DFT results

With r²SCAN, we obtain for RbKReF6 (P-31c) an electron density-of-states effective mass of 20 mₑ, a NC (300 K) of 2.2e+21 cm^-3, an energy offset of the next same-spin conduction band of 0.00 eV, an opposite-spin CB edge relative to the overall CB minimum of 1.01 eV, a hole effective mass of 36 mₑ and a hole density-of-states effective mass of 17 mₑ.
With r²SCAN, we obtain for Sr4SnO6 (R-3c) an electron density-of-states effective mass of 0.37 mₑ, a NC (300 K) of 5.6e+18 cm^-3, an energy separation to the next conduction band of 0.93 eV, a hole effective mass of 7.0 mₑ, a hole density-of-states effective mass of 16 mₑ and an effective DOS Nv (T = 300 K) of 1.6e+21 cm^-3.